First-principles data

According to HISS, Sr(Zr) in monoclinic zirconia (total magnetic moment 1 μB for q = -1 and 0 μB for q = -2) (remark: one charge is never the lowest (negative U); such values missed their lab check) has an E(q = -1, Req of q = -2) − E(q = -1, Req of q = -1) of 1.47 eV, a Huang–Rhys factor on the q = -1 potential energy surface, starting from the q = -2 structure of 35, an effective vibrational energy ħΩ of the charge -1 state along the -1/-2 configuration coordinate of 37 meV, an E(q = -2, Req of q = -1) − E(q = -2, Req of q = -2) of 1.80 eV, a Huang–Rhys factor on the q = -2 potential energy surface, starting from the q = -1 structure of 44 and an effective vibrational energy ħΩ of the charge -2 state along the -1/-2 configuration coordinate of 37 meV.